Q: What does DFT-r2SCAN give for an O atom (bonded to 1 In and 3 Zn at 1.89 to 2.18 Å) in a-In–Ga–Zn–O with cation ratio In:Ga:Zn = 2:1:2 (defect-free, quenched sample 7) (remark: such values missed their lab check; a learned potential made the glass; the sign means little, as η is near 1)?
A: The quadrupole coupling C_Q of ¹⁷O is -1.72 MHz and the field-gradient asymmetry η is 0.92.

Q: What does r²SCAN+rVV10 with HSE06 band edges give for the Cl interstitial (Cl(i)) in MgZnSe2 (space group P-4m2) (an ordered alloy) (remark: a lower state may be missing; a further charge may be stable; the guest may have taken a host atom's site)?
A: The highest stable charge is 1 e.

Q: What does optB88-vdW//rev-vdW-DF2 give for cyclo[C(CH2CH3)(SiI2)CHCHCHCH] adsorbed on Co/Si-terminated CoSi2(110) (remark: the same calculation in rev-vdW-DF2 missed its lab check; some starts fell apart, so it may be short-lived)?
A: The formation energy (against CH4(g), SiH4(g), HI(g) and H2(g)) is 3.41 eV.

Task: estimate the DFT-PBEsol result for a rutile TiO2 supercell (16 formula units) with 3 Ta and 1 Li substituting for Ti atoms (lowest arrangement found, stress-free, space group Cm, the ideal rutile cell's axes a ≤ b) (remark: not checked against measurements; the rutile cell can't hold a distortion that may lower it; functionals disagree on how polar it is; undoped rutile TiO2 comes out much too soft; includes local shifts around the defects).
Answer: mean polar displacement of Ti along a 0.009 Å, mean polar displacement of Ti along b 0.009 Å and mean polar displacement of Ti along c 0.043 Å

Task: estimate the DFT-r2SCAN result for calcium-doped InSb (F-43m) with a dopant concentration of 4.5×10²⁰ atoms/cm³ (3.12% of the indium replaced) (periodic array of neutral dopants, at the undoped r2SCAN+rVV10 lattice, no spin-orbit coupling) (remark: not checked against measurements).
Answer: Fermi level below the valence band edge (undoped host with as many holes in jellium) 0.199 eV

Task: estimate the RPBE on r²SCAN geometries result for N-site Os (OsN) in Ta2N (space group P-31m) (the lowest of the inequivalent sites) (remark: not checked against measurements).
Answer: solution energy (against bulk Os and N2) 7.15 eV

Task: estimate the transition-state theory on rev-vdW-DF2 on r²SCAN+rVV10 geometries result for atomic silicon (one atom) on a pristine freestanding monolayer h-BN nanosheet (remark: not checked against measurements; bonds of the sheet break open; the atom probably desorbs more easily than it passes; assumes that the spin changes freely; rough, by a factor of ten or more; no tunnelling).
Answer: log10 of the rate of crossing the barrier through the sheet in s⁻¹ (from where it lands, 25 °C) -75.6 and log10 of the rate of crossing the barrier through the sheet in s⁻¹ (from where it lands, 400 °C) -27.2

Task: estimate the DFT-PBEsol result for the solute Al on the (110) surface of W (space group Im-3m) (unreconstructed, with the step along [1-11], on the vicinal (5 4 -1) surface with terraces 11.6 Å wide, one Al per 8.2 Å of step, with Al in place of a top-layer W atom at the step's foot) (remark: converged only to about 0.04 eV).
Answer: change in the work function from the clean surface's 0.01 eV